Q: What does HSE06 + SOC give for holes in orthorhombic ZnSiN$_{2}$?
A: The highest power factor over relaxation time (300 K) is 28 ×10¹⁰ W/(m K² s), the highest power factor over relaxation time (600 K) is 58 ×10¹⁰ W/(m K² s) and the highest power factor over relaxation time (900 K) is 69 ×10¹⁰ W/(m K² s).